* ordered Ge1.5Si1.5N4 (Pm), uniaxial [001] strain of +1%, laterally clamped: PBEsol+D3(BJ) directionally averaged hole effective mass (harmonic mean) 1.186 m₀
* 27R-SiC, +2% biaxial strain parallel to (0001): DFT-r2SCAN directionally averaged hole effective mass (harmonic mean) 0.506 m₀, elastic strain energy 15.27 meV/atom, average in-plane stress (tensile positive) 11.50 GPa; vs expt.: unstrained SiC (phase not stated): hole mass 1 m_e
* ordered WS1.25Se0.75 (Pm), -0.5% biaxial strain parallel to (001): GFN1-xTB (tight binding) (remark: doubtful) directionally averaged hole effective mass (harmonic mean) 1.132 m₀
* PbCdS2 (lead cadmium sulfide) (R3m): PW91 directionally averaged hole effective mass (harmonic mean) 0.980 m₀
* ordered W0.5Mo0.5SSe (P-6m2): DFT-PBE directionally averaged hole effective mass (harmonic mean) 0.817 m₀
* LuAl3O6 (lutetium aluminum oxide) (R3), +1.6% uniaxial deformation along [1-100]: optB88-vdW (remark: doubtful) directionally averaged hole effective mass (harmonic mean) 2.286 m₀
* Ge3Hf3N8 (Pm): mBJ (remark: doubtful) directionally averaged hole effective mass (harmonic mean) 2.347 m₀
* ordered Sc0.5Ga0.5N (P3m1): DFT (LDA) directionally averaged hole effective mass (harmonic mean) 2.533 m₀